First-principles data

With r2SCAN, we obtain for an In atom (bonded to 6 O; 3.84 Å from the defect) at an O vacancy holding two H (charge +2; as one H on metal and a hydroxyl; the missing O was bonded to 2 In, 1 Ga and 1 Zn; nearest metals Ga at 1.7 Å, Zn at 2.2 Å, In at 2.3 Å, In at 2.3 Å and In at 3.7 Å) in amorphous InGaZnO4 (cooled at 270 K/ps) (remark: not checked against measurements; a learned potential made the glass; without the cell's charged background, about 0.2 eV higher per unit of positive charge; with the core hole its sign may differ) an initial-state ΔBE(In 1s) vs. the In mean in the defect-free film of 0.18 eV and an initial-state In 1s core-level binding energy shift relative to the same atom in the defect-free structure of 0.12 eV.